## amorphous InGaZnO4 (cooled at 270 K/ps), O atom (bonded to 3 In at 2.09 to 2.23 Å), defect-free, quenched sample 4
LAK on r2SCAN geometries results
remark: such values missed their lab check; a learned potential made the glass
quadrupole coupling C_Q of ¹⁷O: 3.38 MHz